Simulation summary

K2CaSn2S4 (C2/m), 119Sn Mössbauer spectrum
functional: r2SCAN+rVV10
isomer shift against CaSnO3 or SnO2 (Sn): 2.81 mm/s
quadrupole splitting (Sn): 1.49 mm/s
field gradient Vzz (Sn): -17.8 ×10²¹ V/m²
field gradient's asymmetry (Sn): 0.22

Fr₂P₂Sn (Ibam, No. 72), recoil-free γ-ray resonance absorption by tin-119
functional: r2SCAN+rVV10
isomer shift against CaSnO3 or SnO2 (Sn): 1.60 mm/s
quadrupole splitting (Sn): 0.18 mm/s
field gradient Vzz (Sn): -2.22 ×10²¹ V/m²
field gradient's asymmetry (Sn): 0.00

Au₂BaMgSn (I-4m2, No. 119), recoil-free γ-ray resonance absorption by tin-119
functional: DFT-r2SCAN
isomer shift against CaSnO3 or SnO2 (Sn): 1.87 mm/s
quadrupole splitting (Sn): 0.15 mm/s
field gradient Vzz (Sn): -1.80 ×10²¹ V/m²
field gradient's asymmetry (Sn): 0.00

TlSn(SO4)2 (R-3), 119Sn Mössbauer spectrum
functional: DFT-r2SCAN
isomer shift against CaSnO3 or SnO2 (Sn): 2.59 mm/s
quadrupole splitting (Sn): 0.11 mm/s
field gradient Vzz (Sn): -1.37 ×10²¹ V/m²
field gradient's asymmetry (Sn): 0.00

CaIn₂SnTe₄ (P2/m, No. 10), recoil-free γ-ray resonance absorption by tin-119
functional: r2SCAN+rVV10
isomer shift against CaSnO3 or SnO2 (Sn): 3.37 mm/s
quadrupole splitting (Sn): 0.21 mm/s
field gradient Vzz (Sn): -2.32 ×10²¹ V/m²
field gradient's asymmetry (Sn): 0.86

CaO₃Sn (Imma, No. 74), recoil-free γ-ray resonance absorption by tin-119
functional: DFT-r2SCAN
isomer shift against CaSnO3 or SnO2 (Sn): 0.03 mm/s
quadrupole splitting (Sn): 0.14 mm/s
field gradient Vzz (Sn): -1.70 ×10²¹ V/m²
field gradient's asymmetry (Sn): 0.28

Cu₂InSe₄Sn (I-42m, No. 121), recoil-free γ-ray resonance absorption by tin-119
functional: r2SCAN+rVV10
isomer shift against CaSnO3 or SnO2 (Sn): 3.04 mm/s
quadrupole splitting (Sn): -0.07 mm/s
field gradient Vzz (Sn): 0.82 ×10²¹ V/m²
field gradient's asymmetry (Sn): 0.00

AsLa₆Se₃Sn₂ (C2/m, No. 12), recoil-free γ-ray resonance absorption by tin-119
functional: r2SCAN+rVV10
isomer shift against CaSnO3 or SnO2 (Sn): 2.01 mm/s
quadrupole splitting (Sn): 0.05 mm/s

Ru2SnP (Pmmn), 119Sn Mössbauer spectrum
functional: DFT-r2SCAN
isomer shift against CaSnO3 or SnO2 (Sn): 1.77 mm/s
quadrupole splitting (Sn): 1.38 mm/s
field gradient Vzz (Sn): -16.7 ×10²¹ V/m²
field gradient's asymmetry (Sn): 0.12

Pt8Sn (I4/mmm), 119Sn Mössbauer spectrum
functional: DFT-r2SCAN
isomer shift against CaSnO3 or SnO2 (Sn): 1.02 mm/s
quadrupole splitting (Sn): -0.03 mm/s
field gradient Vzz (Sn): 0.39 ×10²¹ V/m²
field gradient's asymmetry (Sn): 0.00

CuMnS₄Sn (Imma, No. 74), recoil-free γ-ray resonance absorption by tin-119
functional: DFT-r2SCAN
isomer shift against CaSnO3 or SnO2 (Sn): 1.26 mm/s
quadrupole splitting (Sn): 0.14 mm/s
field gradient Vzz (Sn): -1.50 ×10²¹ V/m²
field gradient's asymmetry (Sn): 0.73

BaCo₄Sn₁₂ (Im-3, No. 204), recoil-free γ-ray resonance absorption by tin-119
functional: DFT-r2SCAN
isomer shift against CaSnO3 or SnO2 (Sn): 2.27 mm/s

La3Ni4Sn2 (C2/m), 119Sn Mössbauer spectrum
functional: DFT-r2SCAN
isomer shift against CaSnO3 or SnO2 (Sn): 1.57 mm/s
quadrupole splitting (Sn): 0.07 mm/s
field gradient Vzz (Sn): -0.82 ×10²¹ V/m²
field gradient's asymmetry (Sn): 0.61

Hf₂LaSn (Cmcm, No. 63), recoil-free γ-ray resonance absorption by tin-119
functional: DFT-r2SCAN
isomer shift against CaSnO3 or SnO2 (Sn): 1.79 mm/s
quadrupole splitting (Sn): -0.13 mm/s
field gradient Vzz (Sn): 1.52 ×10²¹ V/m²
field gradient's asymmetry (Sn): 0.04

AuBaGa₂Sn (Imm2, No. 44), recoil-free γ-ray resonance absorption by tin-119
functional: DFT-r2SCAN
isomer shift against CaSnO3 or SnO2 (Sn): 2.08 mm/s
quadrupole splitting (Sn): 0.94 mm/s
field gradient Vzz (Sn): -11.2 ×10²¹ V/m²
field gradient's asymmetry (Sn): 0.20

KPbSnBr6 (P-31c), 119Sn Mössbauer spectrum
functional: r2SCAN+rVV10
isomer shift against CaSnO3 or SnO2 (Sn): 2.83 mm/s
quadrupole splitting (Sn): 0.01 mm/s
field gradient Vzz (Sn): -0.148 ×10²¹ V/m²
field gradient's asymmetry (Sn): 0.00

Ir₂Mg₈Sn (Immm, No. 71), recoil-free γ-ray resonance absorption by tin-119
functional: DFT-r2SCAN
isomer shift against CaSnO3 or SnO2 (Sn): 1.99 mm/s
quadrupole splitting (Sn): -0.70 mm/s
field gradient Vzz (Sn): 7.91 ×10²¹ V/m²
field gradient's asymmetry (Sn): 0.67

CCa₂Co₂Sn₂ (C2/m, No. 12), recoil-free γ-ray resonance absorption by tin-119
functional: DFT-r2SCAN
isomer shift against CaSnO3 or SnO2 (Sn): 1.89 mm/s
quadrupole splitting (Sn): 1.27 mm/s
field gradient Vzz (Sn): 13.3 ×10²¹ V/m²
field gradient's asymmetry (Sn): 0.99

Cu2MgSnSe4 (P-42m), 119Sn Mössbauer spectrum
functional: DFT-r2SCAN
isomer shift against CaSnO3 or SnO2 (Sn): 1.92 mm/s
quadrupole splitting (Sn): -0.02 mm/s
field gradient Vzz (Sn): 0.26 ×10²¹ V/m²
field gradient's asymmetry (Sn): 0.00

Ca₂CdCl₈Sn (P2/m, No. 10), recoil-free γ-ray resonance absorption by tin-119
functional: r2SCAN+rVV10
isomer shift against CaSnO3 or SnO2 (Sn): 4.41 mm/s
quadrupole splitting (Sn): -0.24 mm/s
field gradient Vzz (Sn): 2.77 ×10²¹ V/m²
field gradient's asymmetry (Sn): 0.60

La4SnBiN (Cmcm), 119Sn Mössbauer spectrum
functional: r2SCAN+rVV10
isomer shift against CaSnO3 or SnO2 (Sn): 1.82 mm/s
quadrupole splitting (Sn): 0.34 mm/s
field gradient Vzz (Sn): -3.83 ×10²¹ V/m²
field gradient's asymmetry (Sn): 0.68

Hf₃Nb₂Sn₃ (P6₃/mcm, No. 193), recoil-free γ-ray resonance absorption by tin-119
functional: DFT-r2SCAN
isomer shift against CaSnO3 or SnO2 (Sn): 1.56 mm/s
quadrupole splitting (Sn): -0.96 mm/s
field gradient Vzz (Sn): 10.5 ×10²¹ V/m²
field gradient's asymmetry (Sn): 0.83

Al₂Pd₈Sn (C2/m, No. 12), recoil-free γ-ray resonance absorption by tin-119
functional: DFT-r2SCAN
isomer shift against CaSnO3 or SnO2 (Sn): 1.55 mm/s
quadrupole splitting (Sn): 0.90 mm/s
field gradient Vzz (Sn): -10.8 ×10²¹ V/m²
field gradient's asymmetry (Sn): 0.14

Y2Co2Sn (Cmmm), 119Sn Mössbauer spectrum
functional: DFT-r2SCAN
isomer shift against CaSnO3 or SnO2 (Sn): 1.89 mm/s
quadrupole splitting (Sn): 1.10 mm/s
field gradient Vzz (Sn): -12.9 ×10²¹ V/m²
field gradient's asymmetry (Sn): 0.38

stannite Cu₂S₄SnZn, recoil-free γ-ray resonance absorption by tin-119
functional: DFT-r2SCAN
isomer shift against CaSnO3 or SnO2 (Sn): 1.63 mm/s
quadrupole splitting (Sn): -0.12 mm/s
field gradient Vzz (Sn): 1.45 ×10²¹ V/m²
field gradient's asymmetry (Sn): 0.00

BaGa₂MgSn₂ (P-3m1, No. 164), recoil-free γ-ray resonance absorption by tin-119
functional: DFT-r2SCAN
isomer shift against CaSnO3 or SnO2 (Sn): 2.12 mm/s
quadrupole splitting (Sn): 0.93 mm/s
field gradient Vzz (Sn): -11.2 ×10²¹ V/m²
field gradient's asymmetry (Sn): 0.00

Ca₈GaSn₂ (C2/m, No. 12), recoil-free γ-ray resonance absorption by tin-119
functional: DFT-r2SCAN
isomer shift against CaSnO3 or SnO2 (Sn): 1.83 mm/s
quadrupole splitting (Sn): -0.49 mm/s
field gradient Vzz (Sn): 5.32 ×10²¹ V/m²
field gradient's asymmetry (Sn): 0.86

La6SnS4 (Cmcm), 119Sn Mössbauer spectrum
functional: r2SCAN+rVV10
isomer shift against CaSnO3 or SnO2 (Sn): 1.90 mm/s
quadrupole splitting (Sn): 0.85 mm/s
field gradient Vzz (Sn): -10.2 ×10²¹ V/m²
field gradient's asymmetry (Sn): 0.04

ScSn₂Zn (P4/mmm, No. 123), recoil-free γ-ray resonance absorption by tin-119
functional: DFT-r2SCAN
isomer shift against CaSnO3 or SnO2 (Sn): 2.27 mm/s
quadrupole splitting (Sn): -1.45 mm/s
field gradient Vzz (Sn): 17.0 ×10²¹ V/m²
field gradient's asymmetry (Sn): 0.41

BiIn₂Se₄Sn (P2/m, No. 10), recoil-free γ-ray resonance absorption by tin-119
functional: r2SCAN+rVV10
isomer shift against CaSnO3 or SnO2 (Sn): 3.54 mm/s
quadrupole splitting (Sn): -0.05 mm/s
field gradient Vzz (Sn): 0.61 ×10²¹ V/m²
field gradient's asymmetry (Sn): 0.02

Au₈Ca₃Sn (R3m, No. 160), recoil-free γ-ray resonance absorption by tin-119
functional: DFT-r2SCAN
isomer shift against CaSnO3 or SnO2 (Sn): 2.57 mm/s
quadrupole splitting (Sn): -0.08 mm/s
field gradient Vzz (Sn): 1.00 ×10²¹ V/m²
field gradient's asymmetry (Sn): 0.00

AuScSnTe₃ (Cmcm, No. 63), recoil-free γ-ray resonance absorption by tin-119
functional: r2SCAN+rVV10
isomer shift against CaSnO3 or SnO2 (Sn): 3.53 mm/s
quadrupole splitting (Sn): 0.21 mm/s
field gradient Vzz (Sn): -2.40 ×10²¹ V/m²
field gradient's asymmetry (Sn): 0.51